DFT results

HSE12s run on Ga2SSe2 (Cm, no. 8), (010) surface, 11.3 Å thick finished: theoretical smallest direct gap = 2.816 eV
HISS+SOC run on Rb4KF5 (I4/mmm), (100) surface, 5.9 Å film finished: theoretical smallest direct gap = 6.656 eV
r2SCAN run on Sc4AgZn (P4/mmm, no. 123) finished: density of states within about 0.2 eV of the Fermi level = 1.471 states/eV per atom
r2SCAN run on GeTe, Se_Te in a sheet, 11.1% Se-doped (remark: doubtful) finished: electron affinity = 3.65 eV
HSEsol run on RbCuMnS2 (I-4m2, no. 119) finished: largest spin moment on one atom = 4.397 μB
r2SCAN run on HfZrVS6, Ta substituting for V in a sheet, 1 in 4 finished: net spin moment of the cell = 4 μB, largest spin moment on one atom = 1.312 μB
BEEF-vdW run on TiAl2 (P6_3/mmc, no. 194), (10-10) surface, 8.8 Å thick finished: work function = 4.26 eV
LDA run on Zn3N2 (Ia-3, no. 206), Co_Zn, on 1 of 24 sublattice sites finished: net spin moment of the cell = 3.074 μB, largest spin moment on one atom = 2.266 μB
PBEsol run on InBr2 (Pnna, no. 52), (001) surface, 5.2 Å thick finished: ionization potential = 6.33 eV
r2SCAN run on Ga2Al3N3P2 (R3m, no. 160), In_Al (next to 1 N), on 1 of 12 sublattice sites finished: density of states within about 0.4 eV of the Fermi level = 0.069 states/eV per atom
SOGGA11 run on RuGa (P4/mmm), neutral Ru-on-Ga antisite, under -1.5% of biaxial strain in the (001) plane, 32-atom cell, Ga-rich (remark: doubtful: it includes the strain energy of another functional's geometry) finished: defect formation energy = 1.96 eV
r2SCAN run on VPd3 (P6_3/mmc, no. 194), (0001) surface, 8.8 Å thick finished: density of states within about 0.2 eV of the Fermi level = 0.814 states/eV per atom, spin polarisation near the Fermi level = 46.55 %, largest spin moment on one atom = 2.097 μB
r2SCAN+SOC run on Nb2W8Mo (C2/m, no. 12), (001) surface, 20.5 Å thick finished: density of states within about 0.2 eV of the Fermi level = 0.543 states/eV per atom
LDA run on BaIrGe (P4/nmm), (100) surface, 8.4 Å film finished: theoretical band gap = 0.00 eV
HSE06+D3 run on ZrSnS4 (C2/c) finished: theoretical smallest direct gap = 1.893 eV, hole mass (harmonic mean over directions) = 0.975 m_e
PBEsol run on Cs2MoOF5 (I4mm, no. 107), (100) surface, 9.7 Å thick finished: largest spin moment on one atom = 0.504 μB